Simulation summary

crystal	symmetry	case	functional	remark	result
GeSb2Se4	R3m	-	rev-vdW-DF2	-	a-axis length 4.023 angstrom; unit cell dimension c 39.01 angstrom; theoretical density 5.757 g/cm³; average nearest-neighbor distance ⟨d_NN⟩ 2.792 angstrom; mean spacing of neighbouring layers 13.01 angstrom
reidite (ZrSiO4)	I41/a	(001) surface, 10.6 Å film	HSE06	-	CBM depth below vacuum 2.87 eV
Na3Li3Cl4I2	P2/m	neutral vacant chlorine site (VCl) (site 1 of 2), 24-atom cell, μ_i = μ_i(pure element)	PBEsol	-	energy of formation 4.43 eV
Al3P2As(11-20) slab	P3m1	slab thickness = 9.8 Å	TPSS	doubtful: it includes the strain energy of another functional's geometry	E_surf 0.84 J/m^2
AlGaP2(11-20) slab	P3m1	slab thickness = 3.9 Å	PBE	-	CBM depth below vacuum 3.77 eV
Mg6SeTe5	P-3m1	-	PBEsol	-	formation energy -0.88 eV per atom
Ga8P3As3Sb2	Pm	neutral arsenic antisite on the gallium site (AsGa) (site 2 of 8), 32-atom cell, μ_i = μ_i(pure element)	r²SCAN	doubtful	energy of formation 2.20 eV
Pt2Ni3	C2/m	(001) surface, 8.4 Å film	MEAM (force field)	-	E_surf 2.04 J/m^2
GeSi3C3Sn	P3m1	-	r²SCAN	-	a-axis length 3.381 angstrom; unit cell dimension c 11.38 angstrom
Cd2ZnHgTe4	Cm	-	PBEsol	-	average distance d_avg from Hg to the 4 nearest atoms 2.802 angstrom; average distance d_avg from Zn to the 4 nearest atoms 2.658 angstrom
GeSi3	P2/m	(001) surface, 20.3 Å film, hydrogen-capped	HSE06@PBE	-	ionization potential (IP) 4.71 eV
In5PAs4(11-20) slab	R3m	slab thickness = 4.3 Å	PBE	-	theoretical E_gap 1.60 eV
Be5ZnO6	Cm	-	MACE-MPA-0 (machine-learned potential)	-	volume per atom 7.9 A^3/atom
rock salt ZrN	Fm-3m	-	PBEsol	-	near-Fermi-level density of states (DOS, window half-width ≈ 0.2 eV) 0.336 states/eV per atom; Fermi-surface average of v_F 10.14 10⁵ m/s
Zr3Si3N8	R3	neutral N vacancy (next to 3 Si), 28-atom cell, from the pure elements	PET-OMat-S (machine-learned potential)	-	energy of formation 4.00 eV
Ga2SbAs	Pmm2	tellurium incorporated on the arsenic sublattice (TeAs) (site 2 of 2), 1 of 6 replaced	PBE	-	energy of substitution 0.42 eV
Heusler TiFe2Sn(1 1 0) slab	-	slab thickness = 4.2 Å	PBE	doubtful	work function Φ 4.13 eV
HfTi3Si8	Amm2	In substituting for Si (next to 2 Hf, 6 Si and 4 Ti), 6.25% In	PBE	-	near-Fermi-level density of states (DOS, window half-width ≈ 0.4 eV) 0.295 states/eV per atom
HfVB4	Immm	-	PBE	-	formation energy -0.79 eV per atom
VCoSi(1 0 0) slab	Pnma	slab thickness = 11.8 Å	BLYP	doubtful: it includes the strain energy of another functional's geometry	E_surf 2.35 J/m^2
rock salt CdTe(1 1 0) slab	-	slab thickness = 10.7 Å	LDA	-	near-Fermi-level density of states (DOS, window half-width ≈ 0.2 eV) 0.415 states/eV per atom
Ca2PI(11-20) slab	R-3m	slab thickness = 12.9 Å	LDA	-	theoretical direct gap E_g,dir 1.412 eV
TaTiO4(0 1 0) slab	Cmmm	slab thickness = 6.8 Å	vdW-DF-C09	doubtful	near-Fermi-level density of states (DOS, window half-width ≈ 0.2 eV) 0.372 states/eV per atom; DOS spin polarization near E_F 61.68 %
CdBe4S3Se2(11-20) slab	R3m	slab thickness = 3.6 Å	r²SCAN+D4	-	theoretical E_gap 3.63 eV
MgLu	P-6m2	-	PBEsol	-	a-axis length 3.280 angstrom; unit cell dimension c 5.509 angstrom; theoretical density 6.447 g/cm³; average nearest-neighbor distance ⟨d_NN⟩ 3.280 angstrom; separation of the closest pair of atoms 3.280 angstrom
LuTiO3Cl	C2/m	(100) surface, 9.5 Å film	PBE	-	CBM depth below vacuum 3.59 eV
WGeSn	C2/m	(100) surface, 17.3 Å film	r²SCAN	-	near-Fermi-level density of states (DOS, window half-width ≈ 0.2 eV) 0.490 states/eV per atom
Ti3CN2	P-3m1	neutral nitrogen antisite on the carbon site (NC), supercell size: 24 atoms	PBE	-	near-Fermi-level density of states (DOS, window half-width ≈ 0.4 eV) 0.398 states/eV per atom
Y5In3O12	P1	-	MACE-MPA-0 (machine-learned potential)	-	Hill shear modulus 56.54 GPa; E_Hill 149.6 GPa; ω_max(Γ) of the simulation cell 562.9 1/cm; E_mix (ref. In2O3 and Y2O3, both Pbcn) 6.397 meV per atom; ν_VRH 0.323; longitudinal sound speed in the polycrystalline material 6.051 km s⁻¹
IrO2	P4_2/mnm	neutral interstitial hydrogen (H_i), +0.75% biaxial strain in the (001) plane, 24-atom supercell	MS2	-	near-Fermi-level density of states (DOS, window half-width ≈ 0.4 eV) 0.443 states/eV per atom
InGaAs2	Cm	-	MACE-MPA-0 (machine-learned potential)	-	volume per atom 26.8 A^3/atom
HfO2(1 0 0) slab	P4_2/nmc	slab thickness = 3.5 Å	PBE	-	ionization potential (IP) 5.94 eV